Simulation summary

rev-vdW-DF2//r2SCAN+rVV10 gives HNMe2 adsorbed on Si(100)-(2×1), with one NH2 and one H on each dimer, and every NH2 on the same side of the row (molecular adsorption, coverage 0.85 nm⁻²) (remark: not checked against measurements) an E_ads (negative for stable adsorption) of -0.50 eV.